First-principles data

Task: estimate the PBEsol result for orthorhombic GaScYN3 [Imm2] (under an applied pressure of 5 GPa).
Answer: harmonic average of the effective mass of holes over crystal directions 0.449 m0

Q: What does rVV10 give for C22H12S4 [P-1] (at 3 GPa) (remark: doubtful: the cell isn't fully relaxed)?
A: The harmonic average of the effective mass of holes over crystal directions is 3.617 m0.

Q: What does PBEsol give for orthorhombic HfAg2Cs2Se4 [C222] (remark: doubtful)?
A: The harmonic average of the effective mass of holes over crystal directions is 0.769 m0.

Q: What does r2SCAN give for Ga2Al4P3Sb3 [P-4m2] (P-4m2 order with 22% unlike pairs)?
A: The harmonic average of the effective mass of holes over crystal directions is 0.221 m0.

Q: What does r2SCAN+D3(BJ) give for MgCd2Zn3Te6 [P3m1]?
A: The harmonic average of the effective mass of holes over crystal directions is 0.312 m0.

Task: estimate the LDA result for trigonal ZnCd2Se2Te [P3m1].
Answer: harmonic average of the effective mass of holes over crystal directions 0.136 m0

Q: What does LDA give for rhombohedral Al3Ga4As7 [R3] (remark: doubtful: the result may owe much to the strain of another method's geometry)?
A: The harmonic average of the effective mass of holes over crystal directions is 0.134 m0.

Q: What does LDA give for tetragonal Au2SrBaS2F2 [P4mm]?
A: The harmonic average of the effective mass of holes over crystal directions is 0.536 m0.

Task: estimate the vdW-DF-C09 result for HP1-SiS2 [P21/c] (-3.6% uniaxial strain along [001], other dimensions held).
Answer: harmonic average of the effective mass of holes over crystal directions 1.116 m0, energy difference ΔE with respect to the unstrained lattice 8.278 meV atom⁻¹ and longitudinal stress in uniaxial tension (+) or compression (−) -3.455 GPa

Task: estimate the r2SCAN result for orthorhombic Ga7P3As3Sb [Imm2].
Answer: harmonic average of the effective mass of holes over crystal directions 0.179 m0

Q: What does PBEsol give for Y2CuAgSe4 [Pm] (+2.4% biaxial strain in the (001) plane, other dimensions held)?
A: The harmonic average of the effective mass of holes over crystal directions is 0.395 m0, the energy difference ΔE with respect to the unstrained lattice is 11.96 meV atom⁻¹ and the mean in-plane stress σ_∥ (positive = tensile) is 3.285 GPa.

Task: estimate the PBEsol+D3(BJ) result for tetragonal Al2Sr3O6 [I4/mmm] ((100) biaxial strain, ε = +2.4%).
Answer: harmonic average of the effective mass of holes over crystal directions 1.077 m0

Task: estimate the r2SCAN result for cubic CH4 [I-43m] (under an applied pressure of 0.5 GPa) (remark: doubtful).
Answer: harmonic average of the effective mass of holes over crystal directions 1.829 m0

Q: What does r2SCAN+rVV10 give for monoclinic Pt3SnS8 [C2/m] ((100) biaxial strain, ε = +1.2%)?
A: The harmonic average of the effective mass of holes over crystal directions is 1.149 m0, the energy difference ΔE with respect to the unstrained lattice is 3.495 meV atom⁻¹ and the mean in-plane stress σ_∥ (positive = tensile) is 2.350 GPa.

Task: estimate the PBEsol result for monoclinic Mo4ZrHfO16 [C2/m] (remark: doubtful).
Answer: harmonic average of the effective mass of holes over crystal directions 2.079 m0

Q: What does N12-SX give for C6H8B2O4 [P-1] (+1.2% biaxial strain in the (010) plane) (remark: doubtful)?
A: The harmonic average of the effective mass of holes over crystal directions is 1.633 m0.

Task: estimate the r2SCAN result for orthorhombic Zn8SeTe7 [Fmm2].
Answer: harmonic average of the effective mass of holes over crystal directions 0.234 m0

Q: What does r2SCAN+D3(BJ) give for beta-TeO2 [Pbca] (uniaxial strain ε = -1.6% along [001])?
A: The harmonic average of the effective mass of holes over crystal directions is 0.969 m0.

Q: What does GAM give for orthorhombic Au2TlKI4 [I222]?
A: The harmonic average of the effective mass of holes over crystal directions is 1.338 m0.

Q: What does rev-vdW-DF2 give for SnZnS2 [P63mc] (on the lattice of SnZnSe2)?
A: The harmonic average of the effective mass of holes over crystal directions is 0.750 m0.

Task: estimate the rVV10 result for C6HCl2N3O6 [C2] (remark: doubtful).
Answer: harmonic average of the effective mass of holes over crystal directions 5.970 m0

Q: What does MS0 give for GeH2Cl2 [C2/m] (remark: doubtful)?
A: The harmonic average of the effective mass of holes over crystal directions is 3.644 m0.

Q: What does PBEsol give for CdIn4P4S [R3m] (+1% biaxial strain in the (0001) plane)?
A: The harmonic average of the effective mass of holes over crystal directions is 0.130 m0, the energy difference ΔE with respect to the unstrained lattice is 1.959 meV atom⁻¹ and the mean in-plane stress σ_∥ (positive = tensile) is 1.281 GPa.

Task: estimate the MS2 result for hexagonal Al2BaO4 [P6_322] (uniaxial strain ε = +1.2% along [0001]) (remark: doubtful).
Answer: harmonic average of the effective mass of holes over crystal directions 2.113 m0